First-principles data

oxygen vacancy with incorporated hydrogen near the interface between amorphous ZrO2 and the amorphous Al2O3 beneath it, 5.2 Å into the amorphous Al2O3 from interface 1 | HSE06 (remark: one site in one model; a metastable level; the glass itself may hold the carrier; the passivant doesn't stay bonded at the defect; a nearby site is lower; a lower state of another sort isn't counted; includes a wider rearrangement of the stack; its depth differs with its charge; this method missed its lab check) | Fermi level above the amorphous ZrO2 VBM at which charge states +3 and +2 have equal formation energy: 4.68 eV
oxygen interstitial close to the amorphous ZrO2/amorphous SiO2 interface, 0.8 Å into the amorphous ZrO2 from interface 1, bonded to 2 O at charge +2, bonded to 3 Zr at charge -2 | HISS (remark: one site in one model; a metastable level in HSE06; the defect moves or rebonds away from this site; not converged with the cell's size; its depth differs with its charge; the same calculation in HSE06 missed its lab check) | Fermi level above the amorphous ZrO2 VBM at which charge states 0 and -1 have equal formation energy: 2.83 eV | Fermi level above the amorphous ZrO2 VBM at which charge states -1 and -2 have equal formation energy: 1.63 eV